First-principles data

When a (010) slab of niobium ruthenium phosphide (NbRuP) (space group Pnma) (5.6 Å film) is calculated with r2SCAN+SOC (remark: doubtful: it includes the strain energy of another functional's geometry), the E$_{surf}$ is 2.64 J m-2.

When the (100) surface of Pd13Si2 (space group P-1) (9.7 Å film) is calculated with MACE-MPA-0 (machine-learned potential), the E$_{surf}$ is 1.55 J m-2.

We ran PET-OMAD-S (machine-learned potential) on a (10$\bar{1}$0) slab of intermetallic La$_2$PdAl$_6$ (space group P$\bar{3}$m1) (21.0 Å film) and found that its E$_{surf}$ is 0.88 J m-2.

When a (100) slab of intermetallic FePd$_2$Ni$_5$ (space group I4/mmm) (7.3 Å film) is calculated with r2SCAN, the E$_{surf}$ is 2.13 J m-2.

When a (100) slab of intermetallic NbPd$_2$ (space group I4/mmm) (10.0 Å film) is calculated with MACE-MPA-0 (machine-learned potential), the E$_{surf}$ is 2.12 J m-2.

We ran PBEsol on a (110) slab of intermetallic Mg$_3$La$_4$Sc (space group P4/mmm) (8.2 Å film) and found that its E$_{surf}$ is 0.91 J m-2.

We ran PET-OMat-S (machine-learned potential) on a (110) slab of intermetallic La$_2$RuPd (space group Fm$\bar{3}$m) (5.0 Å film) and found that its E$_{surf}$ is 0.56 J m-2.

When a (001) slab of Sr$_2$SiO$_4$ (space group Fddd) (9.7 Å film) is calculated with PBEsol, the E$_{surf}$ is 0.74 J m-2.